We ran DFT-PBEsol on a neutral strontium-on-yttrium antisite defect (Sr_Y) (site 1 of 3) in SrY3Zn4 (P4/mmm) (32-atom supercell) and found that its average DOS within approximately ±0.4 eV of the Fermi level is 0.794 states/eV per atom.